First-principles data

compound & symmetry & method & result \\
\hline
Hf2FeP2 & P63/mmc & DFT-r2SCAN & formation energy from the elements -1.02 eV/atom \\
ordered MnI$_{1.5}$Cl$_{0.5}$ & C2 & r2SCAN+U+rVV10 & largest local moment 4.32 μB; μ_0M_s 0.00 T; energy gain of the FM state over the most stable alternative spin configuration -35 meV per magnetic atom \\
InTi2Cl6 & C2/m & r2SCAN+U+rVV10 & formation energy from the elements -1.66 eV/atom \\
Rb$_{2}$MgF$_{4}$ & Fddd & DFT-r2SCAN & density 3.06 g/cm³; energy of cohesion 4.20 eV/atom \\